Simulation summary

Sr3CoTi2O9 (P-3m1, trigonal) by r2SCAN+U shifted to the HSE06 gap => refractive index at long wavelengths 2.45, electronic permittivity 5.99, refractive index at 589 nm 2.69, birefringence at long wavelengths 0.003, birefringence at 589 nm 0.016, onset of direct absorption at 1 per μm 2.58 eV
Sc2TiNi3 (Immm, orthorhombic) by r2SCAN => formation energy -0.46 eV per atom